Simulation summary

cubic Y2O3 (No. 206), oxygen divacancy (Vac_O–Vac_O), charge +1, spin 1/2, about C2 symmetry, nucleus: Y with 5 O at 2.21 to 2.29 Å, 4.15 Å from the atom with the most spin, mean of 2 alike by HSE (remark: hardly checked against measurements for such a metal; the orbital term is left out, and may be large; the isotropic part lacks core polarization) -> isotropic part of the ⁸⁹Y hyperfine tensor -18.1 MHz, anisotropic ⁸⁹Y hyperfine parameter b (A∥ = a + 2b) -2.98 MHz